Calculated properties

crystal & symmetry & system & method & result \\
\hline
Y2HfO5 & Cmcm & - & MACE-MPA-0 (machine-learned potential) & mean atomic volume 15.9 Å^3/atom \\
tetragonal Na5FBr4 & I4/mmm, no. 139 & same cell size and shape as Ag5FBr4 & r2SCAN+D3(BJ) & calculated band gap Eg 4.25 eV \\
orthorhombic CdHgSTe & Pmm2, no. 25 & - & PET-MAD-S 1.6 (machine-learned potential) & Hill-averaged shear modulus GH 14.87 GPa; Hill Young's modulus EH 40.37 GPa; VRH Poisson's ratio 0.357; longitudinal sound speed in the polycrystalline material 3.209 km s⁻¹; speed of sound (shear waves, polycrystal) 1.513 km s⁻¹; θD from the mean sound velocity 162.8 K \\
tetragonal SiGe & I-4m2, no. 119 & - & revPBE & DOS near EF (about ±0.2 eV) 0.359 states/eV per atom; mean carrier speed at the Fermi energy 13.26 10⁵ m/s \\